Calculated properties

Within r2SCAN, K<sub>2</sub>Tl<sub>3</sub>InI<sub>6</sub> [C2, #5] is found to have a mean distance from the I site to its 6 nearest neighbours of 3.529 Å.